Formula; Symmetry; Case; Functional; Result
Ga3Fe2Y3O12; Ia-3d; -; r²SCAN; magnetic moment per atom 0.00 μB/atom
Pt2MnSe6; C2/m; -; r2SCAN+rVV10; "largest atomic magnetic moment 3.27 μ_B; μ_0M_s 0.00 T; energetic preference for ferromagnetism over the lowest-lying alternative ordering -3 meV per magnetic atom"
MgGeSb2; I-42d; vanadium substituting for germanium; the study of a defect (r2SCAN+rVV10, against HSE06's band edges); defect formation enthalpy at mid-gap E_F under the growth conditions most favourable to the defect 1.28 eV
In3PS3(100); Pmn21; -; r2SCAN+rVV10; surface energy σ 0.64 J/m2